Simulation summary

ordered Cd0.5Hg0.5Te (P-4m2) by WC -> computed gap between filled and empty levels 0.000 eV
TiSn2S4Se2 (P3m1), neutral Se vacancy (next to 3 Ti), 36-atom cell by PBEsol0 (remark: doubtful) -> net spin moment of the cell 2 μB